UIr₂Ge₂ [I4/mmm], +3% biaxial strain in the (001) plane, other dimensions held; CHGNet 0.3.0 (machine-learned potential) (remark: not the ground state; without LO-TO splitting); highest phonon wavenumber at q = 0 (without LO–TO splitting): 200 cm-1
Co₄AgFe [Pmm2]; EAM (force field) (remark: without LO-TO splitting); highest phonon wavenumber at q = 0 (without LO–TO splitting): 289 cm-1
C₄H₁₂I₄N₂ [P1̄], at 4 GPa; DFT (PBEsol) (remark: without LO-TO splitting); highest phonon wavenumber at q = 0 (without LO–TO splitting): 3060 cm-1
Al₃NO₇ [R3m]; MACE-MPA-0 (machine-learned potential) (remark: without LO-TO splitting); highest phonon wavenumber at q = 0 (without LO–TO splitting): 1356 cm-1
CaAlCl₅ [C2/c]; MACE-MPA-0 (machine-learned potential) (remark: without LO-TO splitting); highest phonon wavenumber at q = 0 (without LO–TO splitting): 375 cm-1
ZrCu4Ga [F-43m]; DFT (PBEsol) (remark: without LO-TO splitting); highest phonon wavenumber at q = 0 (without LO–TO splitting): 344 cm-1
BaMg2La [Fm-3m]; DFT-LDA (remark: without LO-TO splitting); highest phonon wavenumber at q = 0 (without LO–TO splitting): 183 cm-1
Y₂WMoGe₂C [Cm]; SevenNet-0 (machine-learned potential) (remark: without LO-TO splitting); highest phonon wavenumber at q = 0 (without LO–TO splitting): 501 cm-1
UMo₆S₈ [R3̄]; PET-OMat-S (machine-learned potential) (remark: without LO-TO splitting); highest phonon wavenumber at q = 0 (without LO–TO splitting): 416 cm-1
FeNi2Sb [Fm-3m]; PET-OMat-S (machine-learned potential) (remark: not the ground state; without LO-TO splitting); highest phonon wavenumber at q = 0 (without LO–TO splitting): 187 cm-1
CaSeO₄ [I4₁/a]; DFT (PBEsol) (remark: without LO-TO splitting); highest phonon wavenumber at q = 0 (without LO–TO splitting): 831 cm-1
SnGeSi2N4 [I-4]; PET-OMat-S (machine-learned potential) (remark: without LO-TO splitting); highest phonon wavenumber at q = 0 (without LO–TO splitting): 924 cm-1
Sc₃Au₂Zn₂Sn₂ [Cm]; SevenNet-0 (machine-learned potential) (remark: without LO-TO splitting); highest phonon wavenumber at q = 0 (without LO–TO splitting): 192 cm-1
WPt₂S₄Te₂ [C2/m]; PET-OMat-S (machine-learned potential) (remark: without LO-TO splitting); highest phonon wavenumber at q = 0 (without LO–TO splitting): 317 cm-1
CsCl₃ [R3̄m]; PET-OMAD-S (machine-learned potential) (remark: without LO-TO splitting); highest phonon wavenumber at q = 0 (without LO–TO splitting): 267 cm-1
Co3Rh5 [P4/mmm]; PET-OMat-S (machine-learned potential) (remark: without LO-TO splitting); highest phonon wavenumber at q = 0 (without LO–TO splitting): 245 cm-1